First-principles data

ScMn2C2 (space group Fddd) | r²SCAN | magnetic moment on the scandium atom: -0.05 Bohr magnetons | magnetic moment on the manganese atom: 1.23 Bohr magnetons | magnetic moment on the carbon atom: -0.12 Bohr magnetons
SrEuAg2As2 (space group P-3m1) | r²SCAN | magnetic moment on the europium atom: 6.89 Bohr magnetons
WNi14Zn (space group P4/mmm) | r²SCAN | magnetic moment on the tungsten atom: -0.09 Bohr magnetons
C8H14Cl4CuN4S2 (space group P-1) | r2SCAN+rVV10 | magnetic moment on the copper atom: 0.58 Bohr magnetons
Mo2Mn3Fe (space group P63/mmc) | r²SCAN | magnetic moment on the iron atom: -1.84 Bohr magnetons
VFe4Ir (space group C2/m) | r²SCAN | magnetic moment on the vanadium atom: -1.72 Bohr magnetons | magnetic moment on the iridium atom: 0.68 Bohr magnetons
Rb3TaCl7 (space group P4/mbm) | r2SCAN+rVV10 | magnetic moment on the tantalum atom: 0.54 Bohr magnetons
TlPbVBr6 (space group P312) | r2SCAN+U+rVV10 | magnetic moment on the vanadium atom: 1.87 Bohr magnetons
full-Heusler Mn2VSi | r²SCAN | magnetic moment on the manganese atom: 0.87 Bohr magnetons | magnetic moment on the vanadium atom: -0.64 Bohr magnetons
Co6Ni5Pt (space group Immm) | r²SCAN | magnetic moment on the platinum atom: 0.37 Bohr magnetons
La2YPt (space group Pnma) | r²SCAN | magnetic moment on the lanthanum atom: 0.05 Bohr magnetons | magnetic moment on the yttrium atom: 0.04 Bohr magnetons
MnPt2Au (space group P4/mmm) | r²SCAN | magnetic moment on the manganese atom: 4.18 Bohr magnetons | magnetic moment on the platinum atom: 0.14 Bohr magnetons | magnetic moment on the gold atom: 0.06 Bohr magnetons
YScGe (space group I4/mmm) | r²SCAN | magnetic moment on the yttrium atom: 0.21 Bohr magnetons | magnetic moment on the scandium atom: 0.25 Bohr magnetons | magnetic moment on the germanium atom: -0.05 Bohr magnetons
Na2CeAcS4 (space group P2/m) | r2SCAN+rVV10 | magnetic moment on the cerium atom: 1.00 Bohr magnetons
TiPtGa2 (space group Cmcm) | r²SCAN | magnetic moment on the titanium atom: 0.44 Bohr magnetons
V6CoIr5 (space group C2/m) | r²SCAN | magnetic moment on the cobalt atom: 1.28 Bohr magnetons
La2Rh6P (space group Fm-3m) | r²SCAN | magnetic moment on the rhodium atom: 0.14 Bohr magnetons
NaCr(SO4)2 (space group P-3) | r2SCAN+U | magnetic moment on the chromium atom: 2.44 Bohr magnetons
Ti2MnPtSb2 (space group R3m) | r²SCAN | magnetic moment on the manganese atom: 2.47 Bohr magnetons
SrNiPuS3 (space group Cmcm) | r²SCAN | magnetic moment on the nickel atom: -0.69 Bohr magnetons | magnetic moment on the plutonium atom: 4.46 Bohr magnetons
V2CuSb3 (space group P-4m2) | r²SCAN | magnetic moment on the vanadium atom: 1.15 Bohr magnetons
V2MnRh (space group P4/mmm) | r²SCAN | magnetic moment on the vanadium atom: 1.69 Bohr magnetons | magnetic moment on the manganese atom: -2.70 Bohr magnetons | magnetic moment on the rhodium atom: -0.04 Bohr magnetons
Nb6VAl (space group Cmmm) | r²SCAN | magnetic moment on the vanadium atom: 1.07 Bohr magnetons
EuPtGe (space group P213) | r²SCAN | magnetic moment on the europium atom: 6.82 Bohr magnetons
Na2LiCrCl6 (space group R3) | r2SCAN+U | magnetic moment on the chromium atom: 2.75 Bohr magnetons
RbPuSn2Br8 (space group P-1) | r2SCAN+U | magnetic moment on the plutonium atom: 4.81 Bohr magnetons
FeCoPd2 (space group P4/mmm) | r²SCAN | magnetic moment on the iron atom: 3.37 Bohr magnetons | magnetic moment on the cobalt atom: 2.12 Bohr magnetons | magnetic moment on the palladium atom: 0.38 Bohr magnetons
RbLiCu2(SO4)2(OH)·H2O (space group Cm) | r2SCAN+U | magnetic moment on the copper atom: 0.38 Bohr magnetons
CoCuAs (space group P4/nmm) | r²SCAN | magnetic moment on the cobalt atom: 0.61 Bohr magnetons
Rb2NpCl4F2 (space group C2/m) | r2SCAN+rVV10 | magnetic moment on the neptunium atom: 2.51 Bohr magnetons
Y4GaBi (space group C2/c) | r²SCAN | magnetic moment on the gallium atom: -0.06 Bohr magnetons | magnetic moment on the bismuth atom: -0.05 Bohr magnetons
Tl2UI4F2 (space group C2/m) | r2SCAN+U | magnetic moment on the uranium atom: 1.57 Bohr magnetons | magnetic moment on the fluorine atom: -0.04 Bohr magnetons